When a neutral tin self-interstitial (Sn<sub>i</sub>) in Ag<sub>2</sub>SnSiTe<sub>4</sub> (Fmm2, #42) (32-atom supercell, elemental reference states) is calculated with LDA (remark: doubtful: it includes the strain energy of another functional's geometry), the formation enthalpy is 0.71 eV. We ran r2SCAN on a neutral thorium monovacancy (V<sub>Th</sub>) (next to 3 N and 1 O) in Th<sub>2</sub>NAsO (P3m1, #156) (30-atom simulation cell) and found that its average nearest-neighbor outward relaxation at the defect site is 0.382 Å and its maximum change in position of a host atom is 0.454 Å. When a neutral Ti vacancy (site 1 of 2) in HfTi4C5 (C2/m) (30-atom cell, from the pure elements) is calculated with PET-OMat-S (machine-learned potential), the formation enthalpy is 8.50 eV. We ran PBEsol on a (110)-oriented film of SrSc<sub>4</sub>Zn<sub>5</sub> (≈7-Å-thick layer with the outermost Sr substituted by Na, indices in the ordered crystal's lattice basis) and found that its E<sub>vac</sub> − E<sub>F</sub> is 3.74 eV. We ran r2SCAN on Ba<sub>3</sub>ScAlO<sub>6</sub> (Cmcm, #63) and found that its average bond length from Sc to its 5 closest atoms is 2.095 Å. We ran PET-OMat-S (machine-learned potential) on neutral antimony on the gold site (Sb<sub>Au</sub>) in AuInSb (F-43m, #216) (48-atom supercell, elemental reference states) and found that its formation enthalpy is 0.79 eV. When V<sub>3</sub>Cr<sub>2</sub>(001) (I4/mmm, #139) (slab thickness = 14.5 Å) is calculated with HSE06, the DOS within ~0.2 eV of E<sub>F</sub> is 0.736 states/eV per atom. When Fe<sub>4</sub>Co<sub>4</sub>Ni<sub>5</sub>(100) (I4/m, #87) (slab thickness = 4.5 Å) is calculated with r2SCAN, the E<sub>vac</sub> − E<sub>F</sub> is 4.31 eV. When Cr2Ir3Rh9Pd2 (Fmm2) is calculated with PBEsol, the DOS within ~0.4 eV of E<sub>F</sub> is 1.115 states/eV per atom, the DOS spin polarization near E<sub>F</sub> is 8.49 %, the largest local magnetic moment (spin contribution) is 0.856 μB and the energy relative to the composition-weighted average of CrRh<sub>6</sub>Pd and CrIr<sub>6</sub>Pd in their P4/mmm forms is -8.981 meV per atom. When Nb<sub>8</sub>BC<sub>3</sub> (C2/m, #12) is calculated with PBEsol, the average volume per atom is 13.9 Å3/atom. When CaRhCoP<sub>2</sub> (I-4m2, #119) is calculated with PBEsol, the compression modulus is 130 GPa. When the (111) surface of Fe3As (Pm-3m) (6.2 Å film) is calculated with MS-B86bl, the DOS within ~0.2 eV of E<sub>F</sub> is 0.656 states/eV per atom, the DOS spin polarization near E<sub>F</sub> is -5.26 % and the largest local magnetic moment (spin contribution) is 2.638 μB. When a palladium dopant on a silicon site (Pd<sub>Si</sub>) in chalcopyrite MgSiP<sub>2</sub> (1 of 16 replaced) is calculated with PBEsol+SOC, the net spin magnetic moment per cell is 1.946 μB, the largest local magnetic moment (spin contribution) is 0.414 μB and the highest atom-resolved orbital moment m<sub>L</sub> in absolute value is 0.011 μB. We ran r2SCAN on an aluminum dopant on a zinc site (Al<sub>Zn</sub>) (site 5 of 6) in Zn<sub>6</sub>STe<sub>5</sub> (Pm, #6) (1 of 12 replaced) and found that its substitutional energy is 1.29 eV. We ran CAM-B3LYP on an antimony dopant on an arsenic site (Sb<sub>As</sub>) (site 3 of 3) in Al<sub>7</sub>P<sub>2</sub>As<sub>5</sub> (Imm2, #44) (1 of 10 replaced) and found that its calculated largest gap near E<sub>F</sub> is 4.580 eV and its calculated occupied-unoccupied gap is 4.580 eV. When a neutral barium monovacancy (V<sub>Ba</sub>) (site 1 of 2) in Ba<sub>3</sub>Sc<sub>2</sub>NbO<sub>9</sub> (P-3m1, #164) (30-atom supercell, elemental reference states) is calculated with HSE06 (remark: doubtful: it includes the strain energy of another functional's geometry), the formation enthalpy is 10.68 eV. When a neutral lithium interstitial defect (Li<sub>i</sub>) in In<sub>5</sub>AlSb<sub>6</sub> (P3m1, #156) (36-atom simulation cell) is calculated with r2SCAN, the maximum change in position of a host atom is 0.103 Å. We ran SG4 on Ba<sub>2</sub>Y<sub>2</sub>TeSe<sub>3</sub>H<sub>2</sub> (Fmmm, #69) and found that its reciprocal of the direction-averaged inverse hole effective mass is 0.318 m_0 and its energy relative to the composition-weighted average of BaYSe<sub>2</sub>H and BaYTe<sub>2</sub>H in their P4/mmm forms is 12.34 meV per atom. When neutral cadmium on the tellurium site (Cd<sub>Te</sub>) (next to 2 Cd and 4 Mg) in MgCdTe<sub>2</sub> (C2/m, #12) (48-atom supercell, elemental reference states) is calculated with r2SCAN+SOC (remark: doubtful: it includes the strain energy of another functional's geometry), the formation enthalpy is 1.67 eV. We ran MACE-MPA-0 (machine-learned potential) on the (001) surface of LaIrO4 (P21/c) (11.1 Å film) and found that its E<sub>surf</sub> is 0.93 J m⁻². When Re substituting for In in InBi (P4/nmm) (1 in 16) is calculated with PBEsol, the DOS within ~0.4 eV of E<sub>F</sub> is 0.423 states/eV per atom. When Fe (Fm-3m, #225) is calculated with PBEsol+DMFT, the largest screened d-shell local moment in the paramagnetic phase is 0.603 μB and the maximum instantaneous local moment of a d shell is 1.911 μB. We ran r2SCAN on Sn6Sb2TeSe3 (P-1) and found that its DOS within ~0.4 eV of E<sub>F</sub> is 0.445 states/eV per atom. When Ba<sub>3</sub>Ga<sub>2</sub>Si<sub>2</sub> (C2/m, #12) is calculated with HSE06, the DOS within ~0.4 eV of E<sub>F</sub> is 0.316 states/eV per atom. We ran PBEsol on a neutral P vacancy (site 1 of 4) in In7GaP4As4 (R3m) (48-atom cell, from the pure elements) and found that its formation enthalpy is 2.54 eV. When Ru substituting for Co in Sc4CoAl3 (P4/mmm) (1 in 4) is calculated with PBEsol, the substitutional energy is -0.63 eV. We ran OFR2 on Co<sub>3</sub>GaAl<sub>3</sub> (R-3m, #166) and found that its net magnetic moment μ is 0.13 Bohr magnetons per atom. When K<sub>3</sub>OBr(100) (P4/mbm, #127) (slab thickness = 10.9 Å) is calculated with r2SCAN+D3(BJ)-ATM, the electron affinity (EA) is 0.64 eV. We ran SevenNet-0 (machine-learned potential) on SrMg<sub>5</sub>Pd<sub>2</sub> (Immm, #71) and found that its G<sub>H</sub> is 17.23 GPa, its Hill-averaged Young's modulus is 45.93 GPa, its Poisson's ratio ν<sub>H</sub> in the Hill approximation is 0.333, its isotropic aggregate V<sub>P</sub> is 4.258 km s⁻¹, its polycrystalline shear wave velocity is 2.131 km s⁻¹ and its elastic-constant Debye temperature T<sub>D</sub> is 250.0 K. We ran HSE12 on a (100)-oriented film of Sr<sub>2</sub>NiO<sub>3</sub>Cl (approximately 8 Å thick, with V on the outermost Ni sites) and found that its calculated E<sub>gap</sub> is 2.59 eV. When BaTa3NbO6 (Pmmm) is calculated with r2SCAN, the mass per unit volume is 10.05 g/cm^3, the avg. NN distance r<sub>NN</sub> is 2.163 Å, the average bond length from Nb to its 4 closest atoms is 2.118 Å and the average bond length from Ta to its 4 closest atoms is 2.097 Å. When Ti<sub>3</sub>Cu<sub>3</sub>S<sub>8</sub> (R-3m, #166) is calculated with LDA, the DOS within ~0.4 eV of E<sub>F</sub> is 0.408 states/eV per atom.